Calculated properties

1. the reaction CH3C(O)O* + O* → CH2C(O)O* + OH* on Mo(321): harmonic transition-state theory on r2SCAN+rVV10//rev-vdW-DF2 (remark: the same calculation in rev-vdW-DF2 missed its lab check on barriers) base-10 logarithm of the per-site forward rate constant in s⁻¹ at 200 °C and unit coverages -0.3, base-10 logarithm of the per-site forward rate constant in s⁻¹ at 300 °C and unit coverages 1.7, base-10 logarithm of the per-site forward rate constant in s⁻¹ at 400 °C and unit coverages 3.2, log10(k_rev/s⁻¹) at 300 °C, per site at unit coverages 5.9
2. amorphous SiO2 with 4.1 OH per nm², Cl atom (in BCl2; bonded to B; one of 2 alike) of the adsorbed product of the step O-H* + BCl3 → O-BCl2* + HCl, coverage 0.69 per nm²: PBEsol ΔSCF on r2SCAN+rVV10 geometries (remark: its lab check passed, but had no case like this; one small patch, and a learned potential made the glass; the surface is metastable, as it has a lower form; the product may have lower forms) Cl 2p3/2 core-electron binding energy (CEBE) from the adsorbate-free substrate's vacuum level on a scale anchored to one measured line 206.08 eV
3. V_Si near the HfO2/Si(001) interface, on the Si side, 3.1 Å from interface 1 (HfO2 on the top (001) face of Si), site with 4 Si nearest neighbors: r2SCAN meta-GGA (remark: one site in one model; shallow levels aren't counted; includes a wider rearrangement of the stack; the carrier is trapped on other atoms nearby) most stable defect charge state with the Fermi energy at the top of the silicon valence band 2 e, equilibrium charge state at E_F = E_C in Si 0.00 e
4. reaction Rh(EtCp)(CO)2* + O* → Rh(EtCp)(CO)* + CO2* on Rh(111): r2SCAN+rVV10//rev-vdW-DF2 (remark: the same calculation in rev-vdW-DF2 missed its lab check; the slab's lower magnetic state isn't used) energy barrier measured from the isolated adsorbed reactants 1.40 eV
5. Si52N56H16 supercell representing Si-rich amorphous SiN:H with 13 at% H, reaction Si-H + H2O → Si-OH + H2 of one molecule with one Si-H bond, at one 1.48 Å bond picked as typical, with the attacked Si bonded to 1 H, 2 N and 1 Si, and the leaving H to 1 Si: r2SCAN+rVV10 (remark: the glass is a bond-switching model) ZPE correction to the energy of the reactant complex (relative to the isolated molecule and pristine glass) 0.09 eV, zero-point vibrational energy (ZPVE) correction to the saddle-point energy relative to the free molecule and the gas-free glass -0.03 eV, ZPE correction to the reaction energy (relative to the free gas and the empty glass, by-product removed to the gas phase) -0.13 eV
6. a-In–Ga–Zn–O with cation ratio In:Ga:Zn = 1:1:4, 12 Ga atoms, defect-free, melt-quenched sample 4: r2SCAN meta-GGA (remark: not checked against measurements; a learned potential made the glass) mean initial-state Ga 1s BE shift of the 12 atoms with 4 O nearest neighbors (vs. the overall Ga mean) 0.00 eV
7. polar orthorhombic (Pca21) Hf0.5Zr0.5O2, (001) film at 0% biaxial strain, one quasi-random Hf16Zr16O64 cell: r2SCAN meta-GGA (remark: not checked against measurements) lattice constant a 5.267 Å, unit-cell edge b 5.051 Å, lattice constant c 5.078 Å
8. vapor-phase ligand metathesis of TaF5 with AlI3 giving TaF4I and AlFI2: PW6B95-D3(BJ)//ωB97X-D3(BJ) (remark: not checked against measurements) H(products) − H(reactants) at 298 K 13.6 kJ/mol
9. an O vacancy near the interface of amorphous HfO2 on monolayer MoS2, 4.2 Å into the amorphous HfO2 from interface 1, at a site bonded to 3 Hf: TASK (remark: one site in one model; one charge is only metastable; a lower structure may be missing; the same calculation in HSE06 missed its lab check) (+2/+1) charge transition level above the VBM of monolayer MoS2 2.75 eV, (+2/0) charge transition level above the VBM of monolayer MoS2 2.74 eV
10. 6-atom Ir cluster on bare β-Si3N4(0001), most favorable adsorption geometry found, cluster unreacted with the surface: DFT (PBEsol) (remark: the same calculation in r2SCAN+rVV10 missed its lab check; the program warned about an electronic state; the surface is metastable, as it has a lower form) −E_form per atom of the adsorbed cluster, relative to isolated adatoms (positive = stable) 0.13 eV, E_(N−1) + E_1 − E_N (adsorbed clusters and isolated adatom) 0.20 eV, energy per metal atom referenced to the bulk phase of the metal 1.38 eV, cohesive energy per atom of the adsorbed cluster, including its bonding to the surface, vs. free atoms (positive = bound) 7.00 eV, energy to split into supported clusters of 4 and 2 atoms -0.46 eV, energy to split into supported clusters of 3 and 3 atoms -1.02 eV
11. third transition state in the aqueous cleavage of the Si-N bond of Si(OSiH3)(NH2)2-NHSiH3 (a cluster model of silicon oxynitride) by HF with H3O⁺, 3 further explicit waters, etchant at 1 mol/L, its parts already together, associative path; at this point: Si-O forms: ωB97M-V/SMD//B3LYP-D4 Wiberg bond order (WBO) of the silicon–nitrogen bond to the leaving group 0.76, IAO net charge q(Si) of the central atom 1.86 e, q_IAO(leaving N) -1.21 e, Wiberg bond index of the forming Si–O bond 0.04
12. SiHMe3 adsorbed on 4H-SiC(0001), with one OH on each top Si atom, 1.02 intact molecules per nm²: RPBE-D3//r2SCAN+rVV10 (remark: not checked against measurements; an idealized termination) binding energy to the surface (negative if bound) -0.36 eV
13. V_O with added Cl near the a-HfO2/a-In2O3 interface, 1.0 angstroms inside the HfO2 (amorphous) from interface 1: r2SCAN meta-GGA (remark: one site in one model; includes a wider rearrangement of the stack; the same calculation in HSE06 missed its lab check) (+3/+1) charge transition level above the VBM of amorphous In2O3 0.10 eV
14. α-AlF3(01-12) with one added AlF3 unit, added Al atom (originally bonded to 5 F) carrying 3 I (the surface has 3 F fewer), 1.92 nm² cell: r2SCAN+rVV10 (remark: a state may be metastable) Bader charge q of the aluminum atom 2.38 e, summed ligand Bader charge -2.11 e, outward displacement Δz of the aluminum atom 0.47 Å, shortest Al–surface bond length 1.83 Å, no. of Al-surface bonds left 2
15. subsurface interstitial C under the Co/Si-terminated CoSi(100) surface, 1.3 C atoms/nm², most stable site up to 2.15 Å deep: RPBE on rescaled rev-vdW-DF2 geometries (remark: the same calculation in rev-vdW-DF2 missed its lab check on pure metals) E_rel with respect to C_ads 0.72 eV
16. HCl-induced splitting of Al(OH)2(H2O)-OAl(OH)2(H2O) (Al2O3 model cluster) at its Al–O bond under aqueous conditions, 1 M pre-complexed etchant, +3 explicit H2O, new metal-ligand bond forms first: r2SCAN-D4/SMD//B3LYP-D4 (remark: this method missed its lab check; the change with temperature is unreliable; the metal has fewer neighbors than in many solids, so may react far more easily than its film; the metal may hold too few waters; ωB97M-V's barriers on metals are below measured ones; forms with a further bridge, which can be much lower, were left out) lg(k/s⁻¹) per bond from Eyring theory at 80 °C and c(preassociated etchant) = 1 mol/L 4.1